crystal, system, method, remark, result
bare W(110), "reaction [C5H14NSi]* + AlCl3 → Cl* + [C5H14NSi]AlCl2* at a full inhibitor layer of (dimethylamino)trimethylsilane (bound by SiMe3(NMe2) → SiC5H14N* + ½ H2; 2.0 per nm²), 1.48 nm² cell", rev-vdW-DF2//r2SCAN+rVV10, "not checked against measurements; a higher saddle may lie on the way; from a constrained structure, not a true saddle", transition-state energy referenced to the reactants at infinite separation 0.46 eV; reaction barrier from the adsorbed state 1.72 eV
amorphous SiO2 with 4.1 OH per nm², "reaction O-H* + HfCp(OMe)3 → O-Hf(C5H5)(OMe)2* + MeOH (HfCp(OMe)3 = (cyclopentadienyl)trimethoxohafnium) at a full inhibitor layer of acetic acid (bound by AcOH + OH* → C2H3O2* + H2O; 3.4 per nm²), less one molecule per cell,, 1.45 nm² cell", r2SCAN+rVV10, not checked against measurements; one patch of a glass that a learned potential made; the slab has a lower form, "transition-state energy referenced to the reactants at infinite separation -0.62 eV; reaction barrier from the adsorbed state 0.54 eV; change in transition-state energy on inhibition, inhibited minus uninhibited, most favourable site on each surface 0.52 eV; adsorbed-product state energy with respect to the isolated reactants -1.26 eV; overall reaction energy, separated reactants to separated products -0.68 eV"
clean Ru(0001), "reaction Hf(NMe2)4 → C8H23HfN4* + H* (by C-H scission; Hf(NMe2)4 = tetrakis(dimethylamido)hafnium) at a full inhibitor layer of 1-hexyne (bound by BuCCH → C6H9* + ½ H2; 6.3 per nm²), less one molecule per cell,, 1.57 nm² cell", optB88-vdW//r2SCAN+rVV10, "not checked against measurements; from a constrained structure, not a true saddle", "transition-state energy referenced to the reactants at infinite separation 3.51 eV; reaction barrier from the adsorbed state 4.30 eV; change in transition-state energy on inhibition, inhibited minus uninhibited, most favourable site on each surface 6.24 eV"
a-Si3N4 with 4.3 NH2/nm² and 4.3 NH/nm², "reaction N-[C4H8O]* + Hf(NEtMe)4 → N-Hf(NEtMe)3* + [C4H8O]NEtMe* (Hf(NEtMe)4 = tetrakis(ethylmethylamido)hafnium) at a full inhibitor layer of butanal (bound by butanal → C4H8O*; 0.9 per nm²), 1.16 nm² cell", r2SCAN+rVV10, not checked against measurements; an unconfirmed saddle; its edge-sharing tetrahedra may be unusually reactive; one patch of a glass that a learned potential made; the slab has a lower form, transition-state energy referenced to the reactants at infinite separation 1.33 eV
amorphous HfO2 film surface with an areal OH density of 6.7/nm², "reaction Hf(NMe2)4 → HfC8H24N4(H)* (in which the surface's O-H bond parts, with what it took from the surface in brackets; Hf(NMe2)4 = tetrakis(dimethylamido)hafnium) at a full inhibitor layer of aniline (bound by aniline + OH* → C6H6N* + H2O; 4.2 per nm²), less one molecule per cell,, 1.19 nm² cell", HSE06-D3(BJ)//r2SCAN+rVV10, "not checked against measurements; from a constrained structure, not a true saddle; one patch of a glass that a learned potential made", "transition-state energy referenced to the reactants at infinite separation -0.82 eV; reaction barrier from the adsorbed state 0.19 eV; change in transition-state energy on inhibition, inhibited minus uninhibited, most favourable site on each surface 1.66 eV"
amorphous Al2O3 with 7.2 OH per nm², "reaction O-H* + MoCl5 → O-MoCl4* + HCl at a full inhibitor layer of hexanethiol (bound by HexSH + OH* → C6H13S* + H2O; 4.5 per nm²), 1.11 nm² cell", HSE06-D3(BJ)//r2SCAN+rVV10, "not checked against measurements; from a constrained structure, not a true saddle; one patch of a glass that a learned potential made; the slab has a lower form", "transition-state energy referenced to the reactants at infinite separation 1.58 eV; change in transition-state energy on inhibition, inhibited minus uninhibited, most favourable site on each surface 3.02 eV"